Simulation summary

compound; symmetry; system; functional; remark; ionization potential [eV]; lab value
In₃GaSe₄; Cm; 2D form, 2 layers; r²SCAN+D3(BJ); doubtful; 5.74; -
RbInP(010) slab; C2/m; 8.3 Å film; HSE06; -; 2.79; -
HgZnTe₂(010) slab; Pna2₁; 8.9 Å film; HSE06; -; 5.70; -
beta-CuI; P3̄m1; 2D form, 3 layers; LDA; -; 5.00; CuI (F-43m): ionisation energy 6 eV (photoemission threshold)